{"formula": "Sr2CaSbBr2Cl", "sg": "P4/mmm, #123", "xc": "PBEsol+D3", "remark": "doubtful: the cell and its end members may not have kept one structure", "mixing enthalpy with respect to P4/mmm Sr2CaSbBr3 and P4/mmm Sr2CaSbCl3 [meV per atom]": 0.327}